DFT results

Task: estimate the WC result for ordered MgHf0.5Zr1.5In3 [I4mm, no. 107].
Answer: N(E) within ~0.4 eV of EF 0.578 states/eV per atom

Q: What does SOGGA11 give for Ti6Ni4InGa [I4/mmm]?
A: The N(E) within ~0.4 eV of EF is 1.233 states/eV per atom and the ΔH_mix relative to Ti3Ni2Ga (P4/mmm) and Ti3Ni2In (P4/mmm) is 10.13 meV/atom.

Q: What does PBEsol give for AgGa2InLa [C2, no. 5]?
A: The N(E) within ~0.4 eV of EF is 0.317 states/eV per atom and the highest Γ-point phonon frequency of the simulation cell is 231.7 cm⁻¹.

Q: What does BEEF-vdW give for SeTaTi [P4/nmm, no. 129]?
A: The N(E) within ~0.4 eV of EF is 0.634 states/eV per atom.

Q: What does PBEsol give for HfN6Ti4V [P3m1, no. 156]?
A: The N(E) within ~0.4 eV of EF is 0.473 states/eV per atom, the Hill-averaged shear modulus GH is 190.3 GPa, the E_Hill is 470.9 GPa, the c11 is 533.0 GPa, the c12 is 161.0 GPa and the c13 is 198.3 GPa.

Task: estimate the LAK result for HfS [P63/mmc, no. 194].
Answer: N(E) within ~0.4 eV of EF 0.288 states/eV per atom

Task: estimate the PBEsol result for Ga4BiSb3 [P-43m].
Answer: N(E) within ~0.4 eV of EF 0.058 states/eV per atom, highest Γ-point phonon frequency of the simulation cell 211.6 cm⁻¹ and ΔH_mix relative to GaSb (F-43m) and GaBi (F-43m) 5.386 meV/atom

Task: estimate the vdW-DF3-opt2 result for TaV [P4/mmm, no. 123] (SL with (m, n) = (3, 3)).
Answer: N(E) within ~0.4 eV of EF 1.453 states/eV per atom

Task: estimate the WC result for MoRu2Si3 [P4/mmm, no. 123].
Answer: N(E) within ~0.4 eV of EF 0.498 states/eV per atom

Task: estimate the HSE06 result for La3O2Sn [Fmmm, no. 69].
Answer: N(E) within ~0.4 eV of EF 0.311 states/eV per atom

Task: estimate the r2SCAN-L result for ordered Y3CuAl0.5In1.5 [I4mm, no. 107].
Answer: N(E) within ~0.4 eV of EF 0.666 states/eV per atom

Q: What does r2SCAN+D3(BJ) give for Sr3Ca3Pt3AgAu2 [C2]?
A: The N(E) within ~0.4 eV of EF is 0.370 states/eV per atom and the ΔH_mix relative to SrCaPtAu (Amm2) and SrCaPtAg (Amm2) is -0.924 meV/atom.

Q: What does r2SCAN give for Sc8Zr2LiZn [I4/mmm]?
A: The N(E) within ~0.4 eV of EF is 1.276 states/eV per atom.

Task: estimate the r2SCAN+D3(BJ)-ATM result for C6HfTa2W3 [P4/mmm, no. 123] (keeping the HfTa2Nb3C6 lattice).
Answer: N(E) within ~0.4 eV of EF 0.397 states/eV per atom

Q: What does PBEsol give for Ti2MoNi [Cmmm]?
A: The N(E) within ~0.4 eV of EF is 0.921 states/eV per atom.

Q: What does PBEsol give for Pb3Sn2HgTe6 [C2/m]?
A: The N(E) within ~0.4 eV of EF is 0.276 states/eV per atom, the Hill-averaged shear modulus GH is 18.75 GPa, the E_Hill is 49.59 GPa, the Poisson's ratio (Hill) is 0.322, the longitudinal acoustic velocity (polycrystalline average) is 2.985 km s⁻¹ and the isotropic aggregate VS is 1.529 km s⁻¹.

Task: estimate the rVV10 result for Nb4S9TeZr [P3m1, no. 156].
Answer: N(E) within ~0.4 eV of EF 0.539 states/eV per atom, Hill-averaged shear modulus GH 27.37 GPa, E_Hill 68.02 GPa, c11 134.7 GPa, c12 32.36 GPa and c13 14.40 GPa

Q: What does r2SCAN give for CrV3W2 [Amm2, no. 38]?
A: The N(E) within ~0.4 eV of EF is 0.920 states/eV per atom, the highest Γ-point phonon frequency of the simulation cell is 311.2 cm⁻¹ and the ΔH_mix relative to V2W (I4/mmm) and Cr2W (I4/mmm) is -31.16 meV/atom.

Task: estimate the r2SCAN result for Fe3Pt6ScZr2 [C2/m, no. 12].
Answer: N(E) within ~0.4 eV of EF 0.423 states/eV per atom, spin polarization ratio near the Fermi energy -62.19 %, highest Γ-point phonon frequency of the simulation cell 262.4 cm⁻¹, largest local spin magnetic moment μ_spin 2.808 Bohr magnetons and ΔH_mix relative to ScFePt2 (P4/mmm) and ZrFePt2 (P4/mmm) -7.904 meV/atom

Q: What does PBEsol give for ordered SrScIn0.75Ga0.25 [I4mm, no. 107] ([110] axis strained uniaxially by +1%)?
A: The N(E) within ~0.4 eV of EF is 0.769 states/eV per atom, the total energy per atom referenced to zero strain is 0.206 meV/atom and the uniaxial normal stress (compression negative) is 0.443 GPa.

Task: estimate the vdW-DF-cx+U result for CuNb2OS5 [P1, no. 1].
Answer: N(E) within ~0.4 eV of EF 0.307 states/eV per atom

Q: What does r2SCAN-L give for Ge3Se8Te [R-3m, no. 166] (keeping the Sn3TeSe8 lattice)?
A: The N(E) within ~0.4 eV of EF is 0.289 states/eV per atom.

Q: What does PBEsol give for Mg6Ga3Si2Ge [C2]?
A: The N(E) within ~0.4 eV of EF is 0.233 states/eV per atom, the Hill-averaged shear modulus GH is 27.74 GPa, the E_Hill is 71.96 GPa, the highest Γ-point phonon frequency of the simulation cell is 329.2 cm⁻¹, the ΔH_mix relative to Mg2GaSi (Amm2) and Mg2GaGe (Amm2) is 0.231 meV/atom and the Poisson's ratio (Hill) is 0.297.

Task: estimate the HSE06 result for ordered InP0.5As0.5 [C2/m, no. 12].
Answer: N(E) within ~0.4 eV of EF 0.405 states/eV per atom